Ni8Al4BiSb3 [Cm] by optB88-vdW → calculated electronic band gap 0.00 eV
BiNaF6 [#225], neutral missing sodium atom, 32-site supercell, all Δμ = 0 relative to the elemental phases by DFT (r2SCAN) → E_form 8.44 eV
ordered W0.5Mo0.5 [#74], (001) surface plane, 4.5 Å thick film by DFT (r2SCAN) → surface energy per unit area 3.11 J m-2
AlGaInSb3 [#156], sulfur at the antimony position (next to 1 Al and 3 Ga), 1 out of 12 by PBE+D4 → calculated energy gap between occupied and unoccupied states 0.000 eV
Si5C3Ge2 [Imm2] by optB86b-vdW → density of states within about 0.4 eV of the Fermi energy 0.154 states/eV per atom
ordered WS1.5Se0.5 [#25], neutral missing tungsten atom (site 4 of 4), 24-site supercell, all Δμ = 0 relative to the elemental phases by PBE+D3(BJ) → E_form 5.76 eV
AlGa2InSe6 [#146], neutral gallium interstitial, 30-atom supercell by PBE+D3 → density of states within about 0.4 eV of the Fermi energy 0.131 states/eV per atom
NiH [#225] by DFT (PBEsol) → atomic volume 6.2 Å³/atom
GeBi2Te4 [#160], nanosheet, 2 ML by DFT (LDA) → energy of cleavage 0.38 J m-2
α-WO3 [#130], neutral missing oxygen atom (next to 2 W), 32-atom host supercell, W-rich regime by r2SCAN+rVV10 (remark: doubtful: the cell, or its vacuum, may be too small for this result) → E_form 1.81 eV
hcp Cu, (10-11) surface plane, 5.9 Å thick film by DFT (PBE) → work function 4.65 eV [measured: Cu (Fm-3m): work function 4.8 eV (surface before alkali metal deposition)]
Fe3Ga, (111) film, about 8 Å thick, with Ni for the outermost Fe by DFT (LDA) → density of states within about 0.2 eV of the Fermi energy 0.861 states/eV per atom, spin polarization near the Fermi level -56.22 %, maximum site-projected spin moment 2.431 Bohr magnetons